Simulation summary

MgO (space group Fm-3m), Li on Mg's site, charge +1, spin 1, about Cs symmetry, nucleus: Mg with 6 O at 2.01 to 2.23 Å, 2.23 Å from the atom with the most spin, mean of 2 alike
functional: PBEsol on HSE06 geometries
remark: HSE06, which gave the structure, may spread the hole too far
CQ(²⁵Mg): 1.86 MHz
atomic spin population (Voronoi partitioning): 0.003 electrons